Simulation summary

compound & space group & method & energy difference ΔE with respect to the P3m1 phase [meV/atom] \\
\hline
3C-silicon carbide & F-43m, no. 216 & r2SCAN meta-GGA & -0.19 \\